At the r²SCAN level, the (11-20) face of Ag6InAl (space group R-3) (11.5 Å thick film) shows a vacuum work function of 4.10 eV.
According to SG4, the (100) face of Ti3MoGa2 (space group Cmmm) (4.3 Å thick film) has a vacuum work function of 3.80 eV.
At the HLE17 level, the (11-20) face of VHf2TaC4 (space group R-3m) (6.3 Å thick film) shows a vacuum work function of 4.17 eV.
According to r2SCAN+SOC, the (110) face of TaMo (space group I4/mmm) (8.0 Å thick film) has a vacuum work function of 3.95 eV.
At the r²SCAN level, the (100) face of Au2Cu2SnBi (space group I4mm) (4.2 Å thick film) shows a vacuum work function of 4.03 eV.
According to r²SCAN, the (010) face of IrPdSi2 (space group P21/m) (7.0 Å thick film) has a vacuum work function of 4.80 eV.
At the GGA-PBEsol level, the (11-20) face of LiRuO3 (space group R-3c) (10.1 Å thick film) shows a vacuum work function of 5.63 eV.
At the mBEEF level, the (10-10) face of LaScPd2Ga2 (space group P-3m1) (15.4 Å thick film) shows a vacuum work function of 4.29 eV.
At the vdW-DF-cx level, a thin (100)-oriented layer of HfZrTa2Si2 (around 8 angstroms thick, outermost tantalum swapped out for molybdenum) (remark: doubtful) shows a vacuum work function of 3.85 eV.
According to r²SCAN, the (010) surface of Ti2ZnGe3 (space group Amm2) (5.5 Å film) (remark: doubtful: the cells may differ in a second way, such as a distortion that only some of them made, so their differences needn't come from the stated change) has a vacuum work function of 4.52 eV.
According to GGA-PBEsol, the (001) face of Ta2Pt4Ni3 (space group C2/m) (22.6 Å thick film) has a vacuum work function of 4.91 eV.
According to vdW-DF-cx, the (100) face of TiAl3-type VPt3 (5.8 Å thick film) has a vacuum work function of 4.96 eV.
According to HSEsol, Ti_V (13-fold site) in a sheet of V3S2 (16.7% Ti doping) (remark: doubtful) has a vacuum work function of 4.28 eV.
According to r2SCAN+rVV10, the (010) face of NiCu2Al2 (space group Cm) (5.3 Å thick film) has a vacuum work function of 4.49 eV.
At the r2SCAN+rVV10 level, the (110) surface of V5Cr3 (space group P4/mmm) (4.1 Å film) shows a vacuum work function of 4.80 eV.
According to MS1, a thin (010)-oriented layer of TiCoNi2Al2 (thickness ≈ 12 Å, indices referred to the ordered cell) has a vacuum work function of 4.86 eV.